Sn2TaS6 (#12) by r2SCAN+D3(BJ) => calculated density 5.043 g/cm3, average nearest-neighbor distance 2.499 angstrom, lattice parameter a 13.40 angstrom, b-axis length 3.552 angstrom, unit-cell parameter c 8.685 angstrom, lattice angle β of the conventional cell 103.3 degrees
AlCu4 (#198), biaxially strained by +3% in the (001) plane by r²SCAN => calculated density 7.478 g/cm3, average nearest-neighbor distance 2.446 angstrom, minimum first-shell coordination distance d_min of Al 2.373 angstrom, longest Al–X distance (X = first-shell neighbor) 2.734 angstrom, (001) out-of-plane strain -3.625 %